Relaxed structures from a DFT study of the etch step (*Ge)SiH2F + HF(g) → *GeH + SiH2F2(g) (HF breaking the last Si-Ge back bond) on Ge(111), with one H on each top Ge atom

They can include metastable forms, forms that only their symmetry keeps from distorting, and reference structures, such as a clean host or a free molecule. Many lattices were held, and may come from another functional. Learned potentials proposed many of the starting structures, and made any amorphous part.

A slab (2 F, 54 Ge, 20 H and 1 Si atoms), relaxed in r2SCAN+rVV10 with the first 27 atoms held:
77
Lattice="11.9997 0 0 -5.9999 10.3921 0 0 0 27.5" pbc="T T F"
H 0 0 6
H 4 0 6
H 8 0 6
H -2 3.464 6
H 2 3.464 6
H 6 3.464 6
H -4 6.928 6
H 0 6.928 6
H 4 6.928 6
Ge 0 0 7.541
Ge 4 0 7.541
Ge 8 0 7.541
Ge -2 3.464 7.541
Ge 2 3.464 7.541
Ge 6 3.464 7.541
Ge -4 6.928 7.541
Ge 0 6.928 7.541
Ge 4 6.928 7.541
Ge 0 2.309 8.358
Ge 4 2.309 8.358
Ge 8 2.309 8.358
Ge -2 5.773 8.358
Ge 2 5.773 8.358
Ge 6 5.773 8.358
Ge -4 9.237 8.358
Ge 0 9.237 8.358
Ge 4 9.237 8.358
Ge -0.002 2.321 10.794
Ge 4.003 2.317 10.792
Ge 7.998 2.315 10.792
Ge -1.994 5.778 10.796
Ge 1.999 5.776 10.796
Ge 5.999 5.777 10.799
Ge -4.005 9.238 10.795
Ge 0.001 9.243 10.792
Ge 4.001 9.238 10.799
Ge 2.002 1.16 11.592
Ge 6.001 1.16 11.612
Ge 10 1.16 11.603
Ge 0.004 4.625 11.633
Ge 3.999 4.623 11.62
Ge 8.004 4.624 11.61
Ge -1.999 8.09 11.605
Ge 1.999 8.085 11.611
Ge 5.999 8.083 11.636
Ge 2.025 1.176 14.028
Ge 9.989 1.171 14.045
Ge -1.985 8.089 14.043
Ge 6.006 1.168 14.055
Ge 0.008 4.629 14.083
Ge 4.002 4.638 14.064
Ge 8.007 4.626 14.051
Ge 2.015 8.078 14.053
Ge 6.014 8.067 14.091
Ge 0.012 0.022 14.777
Ge 4.008 0.004 14.831
Ge 6.006 3.478 14.844
Ge 2.004 10.391 14.835
Ge -1.995 3.472 14.852
Ge 2.01 3.466 14.857
Ge -3.965 6.926 14.856
Ge 0.008 6.944 14.858
Ge 4.01 6.938 14.9
H 0.021 0.113 16.35
H 3.996 0.008 16.382
H 8.015 0.009 16.385
H 2.017 3.392 16.4
H 6.02 3.47 16.394
H 9.993 3.452 16.401
H -3.933 6.906 16.401
H -0.019 6.972 16.403
H 6.041 9.156 17.149
Si 3.708 6.768 17.26
F 2.374 5.862 17.372
F 6.027 8.327 17.591
H 3.386 8.056 17.908
H 4.779 6.026 17.955

A slab (2 F, 54 Ge, 20 H and 1 Si atoms), relaxed in r2SCAN+rVV10 with the first 27 atoms held:
77
Lattice="11.9997 0 0 -5.9999 10.3921 0 0 0 27.5" pbc="T T F"
H 0 0 6
H 4 0 6
H 8 0 6
H -2 3.464 6
H 2 3.464 6
H 6 3.464 6
H -4 6.928 6
H 0 6.928 6
H 4 6.928 6
Ge 0 0 7.541
Ge 4 0 7.541
Ge 8 0 7.541
Ge -2 3.464 7.541
Ge 2 3.464 7.541
Ge 6 3.464 7.541
Ge -4 6.928 7.541
Ge 0 6.928 7.541
Ge 4 6.928 7.541
Ge 0 2.309 8.358
Ge 4 2.309 8.358
Ge 8 2.309 8.358
Ge -2 5.773 8.358
Ge 2 5.773 8.358
Ge 6 5.773 8.358
Ge -4 9.237 8.358
Ge 0 9.237 8.358
Ge 4 9.237 8.358
Ge 0.003 2.318 10.796
Ge 4.006 2.316 10.794
Ge 8.003 2.315 10.794
Ge -1.994 5.776 10.797
Ge 2.003 5.776 10.798
Ge 6.002 5.778 10.796
Ge -3.994 9.245 10.791
Ge 0.006 9.242 10.794
Ge 4.002 9.245 10.794
Ge 2.005 1.162 11.607
Ge 6.006 1.159 11.611
Ge 10.004 1.162 11.613
Ge 0.006 4.624 11.631
Ge 4.004 4.622 11.621
Ge 8.004 4.622 11.612
Ge -1.994 8.088 11.605
Ge 2.005 8.085 11.616
Ge 6.006 8.091 11.603
Ge 2.009 1.164 14.047
Ge -1.991 8.09 14.044
Ge 6.006 8.089 14.043
Ge 6.01 1.162 14.054
Ge 10.009 1.165 14.057
Ge 0.009 4.627 14.079
Ge 4.004 4.625 14.066
Ge 8.005 4.627 14.056
Ge 2.009 8.087 14.061
Ge 0.012 0.003 14.833
Ge 4.008 0.005 14.831
Ge 8.011 0.005 14.839
Ge -1.995 3.472 14.85
Ge 6.009 3.47 14.845
Ge -3.992 6.938 14.832
Ge 4.015 6.937 14.839
Ge 2.009 3.465 14.856
Ge 0.004 6.942 14.851
H 8.012 0.005 16.391
H 2.018 3.423 16.404
H 6.014 3.463 16.396
H 9.997 3.463 16.401
H -3.989 6.942 16.383
H -0.022 6.966 16.399
H 4.045 6.952 16.38
H -5.985 10.39 16.384
H -1.99 10.39 16.382
F 1.968 5.736 17.847
F 3.982 6.673 19.122
Si 2.534 6.056 19.294
H 1.665 7.061 19.923
H 2.649 4.793 20.038

A slab (2 F, 54 Ge, 20 H and 1 Si atoms), relaxed in r2SCAN+rVV10 with the first 27 atoms held:
77
Lattice="11.9997 0 0 -5.9999 10.3921 0 0 0 27.5" pbc="T T F"
H 0 0 6
H 4 0 6
H 8 0 6
H -2 3.464 6
H 2 3.464 6
H 6 3.464 6
H -4 6.928 6
H 0 6.928 6
H 4 6.928 6
Ge 0 0 7.541
Ge 4 0 7.541
Ge 8 0 7.541
Ge -2 3.464 7.541
Ge 2 3.464 7.541
Ge 6 3.464 7.541
Ge -4 6.928 7.541
Ge 0 6.928 7.541
Ge 4 6.928 7.541
Ge 0 2.309 8.358
Ge 4 2.309 8.358
Ge 8 2.309 8.358
Ge -2 5.773 8.358
Ge 2 5.773 8.358
Ge 6 5.773 8.358
Ge -4 9.237 8.358
Ge 0 9.237 8.358
Ge 4 9.237 8.358
Ge 0.004 2.319 10.799
Ge 4.005 2.31 10.792
Ge 8.005 2.313 10.795
Ge -1.989 5.772 10.799
Ge 1.998 5.772 10.798
Ge 6.008 5.777 10.794
Ge -3.995 9.241 10.793
Ge 0.002 9.24 10.792
Ge 4.005 9.242 10.794
Ge 2.004 1.157 11.608
Ge 6.006 1.155 11.609
Ge 10.007 1.158 11.614
Ge 4.006 4.62 11.601
Ge 8.008 4.621 11.614
Ge -1.996 8.083 11.609
Ge 2.005 8.084 11.601
Ge 6.005 8.085 11.613
Ge 0.007 4.621 11.651
Ge 2.009 1.155 14.048
Ge 4.008 4.611 14.04
Ge -1.992 8.087 14.049
Ge 2.002 8.09 14.04
Ge 6.008 1.156 14.052
Ge 10.009 1.164 14.057
Ge 0.013 4.624 14.109
Ge 8.014 4.619 14.057
Ge 6.012 8.086 14.058
Ge 0.008 0.004 14.844
Ge 4.008 0.001 14.837
Ge 8.013 0.003 14.838
Ge 6.012 3.467 14.836
Ge -3.986 6.927 14.845
Ge 4.001 6.923 14.827
Ge -1.993 3.465 14.868
Ge 2.022 3.454 14.855
Ge 0.008 6.947 14.856
H 0.016 0 16.395
H 2.087 3.407 16.398
H 9.979 3.445 16.413
H 6.006 3.463 16.387
H -3.983 6.931 16.395
H 0.007 7.017 16.4
H -1.991 10.39 16.387
H 2.009 10.387 16.388
Si 3.922 6.878 17.196
F 2.583 6.065 17.646
F 0.221 4.73 17.789
H 1.032 5.187 17.773
H 5.064 6.153 17.802
H 3.802 8.228 17.794

A slab (2 F, 54 Ge, 20 H and 1 Si atoms), relaxed in r2SCAN+rVV10 with the first 27 atoms held:
77
Lattice="11.9997 0 0 -5.9999 10.3921 0 0 0 27.5" pbc="T T F"
H 0 0 6
H 4 0 6
H 8 0 6
H -2 3.464 6
H 2 3.464 6
H 6 3.464 6
H -4 6.928 6
H 0 6.928 6
H 4 6.928 6
Ge 0 0 7.541
Ge 4 0 7.541
Ge 8 0 7.541
Ge -2 3.464 7.541
Ge 2 3.464 7.541
Ge 6 3.464 7.541
Ge -4 6.928 7.541
Ge 0 6.928 7.541
Ge 4 6.928 7.541
Ge 0 2.309 8.358
Ge 4 2.309 8.358
Ge 8 2.309 8.358
Ge -2 5.773 8.358
Ge 2 5.773 8.358
Ge 6 5.773 8.358
Ge -4 9.237 8.358
Ge 0 9.237 8.358
Ge 4 9.237 8.358
Ge -0.003 2.305 10.796
Ge 3.998 2.302 10.794
Ge 8.001 2.305 10.795
Ge -2.003 5.768 10.795
Ge 1.994 5.766 10.795
Ge 5.997 5.766 10.795
Ge -4.001 9.232 10.794
Ge -0.004 9.235 10.794
Ge 3.995 9.233 10.795
Ge 1.998 1.147 11.613
Ge 10 1.148 11.619
Ge 6.001 1.151 11.615
Ge -0.004 4.611 11.619
Ge 3.997 4.611 11.61
Ge 7.998 4.612 11.616
Ge -2.001 8.076 11.614
Ge 1.995 8.075 11.609
Ge 5.997 8.076 11.607
Ge 1.997 1.145 14.055
Ge 5.993 1.142 14.059
Ge 9.997 1.141 14.063
Ge -0.008 4.605 14.064
Ge 3.986 4.599 14.052
Ge 7.991 4.603 14.06
Ge -2.005 8.073 14.058
Ge 1.987 8.072 14.052
Ge 6 8.07 14.05
Ge 5.99 3.451 14.848
Ge 3.994 6.914 14.834
Ge 8 6.912 14.843
Ge -2.005 10.38 14.849
Ge 1.996 10.38 14.848
Ge 6.001 10.378 14.844
Ge 1.989 3.449 14.855
Ge 9.992 3.449 14.852
Ge -0.007 6.913 14.851
H 2 3.436 16.401
H 9.996 3.45 16.401
H 5.99 3.452 16.397
H 0.003 6.921 16.401
H 8.001 6.918 16.393
H -2.002 10.381 16.398
H 1.997 10.376 16.397
H 6.009 10.37 16.394
Si 4.049 6.967 17.203
H 3.897 8.339 17.739
F 2.785 6.117 17.778
H 5.267 6.334 17.761
H 2.335 4.619 18.58
F 2.124 3.794 18.953

A slab (2 F, 54 Ge, 20 H and 1 Si atoms), relaxed in r2SCAN+rVV10 with the first 27 atoms held:
77
Lattice="11.9997 0 0 -5.9999 10.3921 0 0 0 27.5" pbc="T T F"
H 0 0 6
H 4 0 6
H 8 0 6
H -2 3.464 6
H 2 3.464 6
H 6 3.464 6
H -4 6.928 6
H 0 6.928 6
H 4 6.928 6
Ge 0 0 7.541
Ge 4 0 7.541
Ge 8 0 7.541
Ge -2 3.464 7.541
Ge 2 3.464 7.541
Ge 6 3.464 7.541
Ge -4 6.928 7.541
Ge 0 6.928 7.541
Ge 4 6.928 7.541
Ge 0 2.309 8.358
Ge 4 2.309 8.358
Ge 8 2.309 8.358
Ge -2 5.773 8.358
Ge 2 5.773 8.358
Ge 6 5.773 8.358
Ge -4 9.237 8.358
Ge 0 9.237 8.358
Ge 4 9.237 8.358
Ge -0.005 2.3 10.796
Ge 4 2.3 10.798
Ge 7.995 2.302 10.796
Ge -2.008 5.769 10.789
Ge 1.996 5.769 10.796
Ge 5.994 5.77 10.794
Ge -4.004 9.232 10.793
Ge -0.002 9.237 10.796
Ge 3.996 9.235 10.795
Ge 1.997 1.147 11.615
Ge 5.999 1.15 11.632
Ge 9.995 1.149 11.62
Ge -0.009 4.611 11.601
Ge 3.997 4.609 11.613
Ge 7.995 4.612 11.605
Ge -2.002 8.076 11.605
Ge 1.997 8.078 11.613
Ge 5.995 8.078 11.612
Ge -0.033 4.617 14.041
Ge 7.985 4.611 14.043
Ge -2.013 8.078 14.043
Ge 1.982 1.125 14.06
Ge 5.987 1.146 14.078
Ge 9.978 1.143 14.065
Ge 4.005 4.61 14.061
Ge 1.993 8.071 14.057
Ge 5.985 8.072 14.055
Ge 1.975 3.456 14.787
Ge 9.979 3.454 14.842
Ge -0.013 6.923 14.835
Ge 7.992 6.918 14.833
Ge 6.005 3.455 14.86
Ge 3.992 6.915 14.866
Ge -2.012 10.377 14.853
Ge 1.985 10.376 14.862
Ge 5.974 10.378 14.855
H 1.9 3.49 16.356
H 6.049 3.491 16.403
H 9.989 3.468 16.392
H -3.993 6.915 16.382
H -0.016 6.913 16.386
H -2.018 10.345 16.398
H 1.996 10.373 16.409
H 5.989 10.375 16.404
H 3.115 2.859 17.195
Si 3.993 6.867 17.241
F 3.887 2.519 17.597
H 2.888 6.021 17.754
H 5.288 6.387 17.778
F 3.761 8.362 17.78

A slab (2 F, 54 Ge, 20 H and 1 Si atoms), relaxed in r2SCAN+rVV10 with the first 27 atoms held:
77
Lattice="11.9997 0 0 -5.9999 10.3921 0 0 0 27.5" pbc="T T F"
H 0 0 6
H 4 0 6
H 8 0 6
H -2 3.464 6
H 2 3.464 6
H 6 3.464 6
H -4 6.928 6
H 0 6.928 6
H 4 6.928 6
Ge 0 0 7.541
Ge 4 0 7.541
Ge 8 0 7.541
Ge -2 3.464 7.541
Ge 2 3.464 7.541
Ge 6 3.464 7.541
Ge -4 6.928 7.541
Ge 0 6.928 7.541
Ge 4 6.928 7.541
Ge 0 2.309 8.358
Ge 4 2.309 8.358
Ge 8 2.309 8.358
Ge -2 5.773 8.358
Ge 2 5.773 8.358
Ge 6 5.773 8.358
Ge -4 9.237 8.358
Ge 0 9.237 8.358
Ge 4 9.237 8.358
Ge 0 2.323 10.795
Ge 4.001 2.32 10.793
Ge 8.001 2.316 10.793
Ge -1.994 5.779 10.795
Ge 1.999 5.783 10.797
Ge 5.999 5.786 10.798
Ge -4.006 9.245 10.795
Ge 0.006 9.249 10.793
Ge 4.001 9.244 10.8
Ge 2.001 1.163 11.603
Ge 6.001 1.165 11.612
Ge 10.003 1.163 11.612
Ge 0.005 4.628 11.63
Ge 4.001 4.628 11.612
Ge 8.002 4.626 11.605
Ge -1.997 8.094 11.593
Ge 2.002 8.089 11.622
Ge 5.999 8.09 11.638
Ge 1.998 1.168 14.039
Ge 8.003 4.6 14.047
Ge -1.97 8.1 14.03
Ge 6.005 1.159 14.055
Ge 10.003 1.159 14.052
Ge 0.006 4.63 14.078
Ge 4 4.634 14.053
Ge 2.017 8.08 14.068
Ge 5.996 8.096 14.094
Ge 3.996 0.011 14.827
Ge 8.006 0.003 14.845
Ge -1.991 3.464 14.848
Ge 2.009 3.466 14.849
Ge 5.996 3.468 14.844
Ge -3.968 6.924 14.782
Ge 0.006 0.022 14.856
Ge 0.007 6.941 14.859
Ge 4.012 6.927 14.901
H 8.008 0.01 16.395
H 0.009 0.057 16.4
H 2.019 3.417 16.395
H 6.013 3.463 16.394
H 9.993 3.456 16.398
H -3.887 6.875 16.355
H -0.045 6.967 16.403
H -2.006 10.383 16.377
H 6.953 7.569 17.133
Si 3.73 6.716 17.26
F 2.297 5.979 17.383
F 6.224 7.985 17.558
H 4.711 5.807 17.891
H 3.603 8.004 17.97
